Task: estimate the GGA-PBEsol result for Ge_In (site 1 of 3) in In2S3 [I41/amd] (1 in 16).
Answer: energy of substitution 1.3 eV

Q: What does r²SCAN give for Gd substituting for Mo in β-MoSi2 [P6222] (1 in 9)?
A: The calculated energy gap between occupied and unoccupied states is 0.000 eV.

Q: What does r2SCAN+SOC give for Al substituting for Zn in ZnNi2Se4 [I41/amd] (1 in 4)?
A: The DOS within ~0.4 eV of EF is 0.634 states/eV per atom.

Task: estimate the r²SCAN result for the (110) surface of Sc5Ir4In [P4/mmm] (4.4 Å film).
Answer: ⟨dNN⟩ 2.674 angstrom, slab thickness between the outermost nuclei 2.424 angstrom and shortest nearest-neighbor distance 2.607 angstrom